PBE+D3 gives CsCl-type cesium iodide in Pm-3m, No. 221 a static dielectric constant of 7.5. Measurements on it find a static permittivity of 6.34 (CsCl structure, 75 K). PBE0 predicts that pyrite iron disulfide has a static dielectric constant of 10.1. When it is measured, the static permittivity is 26.31 (infrared reflectivity oscillator fit). B3LYP gives ZrO2 (zirconia) in P4_2/nmc, No. 137 a static dielectric constant of 84.2. When ZrO2 (P42/nmc) is measured, the static permittivity is 26 (tetragonal, ceramic, 298 K, at 100 kHz). PBE0 predicts that TbPO4 (terbium phosphate) in I4_1/amd, No. 141 has a static dielectric constant of 8.4. In experiments on TbPO4 (I41/amd), the static permittivity is 8.5 (ceramic, microwave frequency).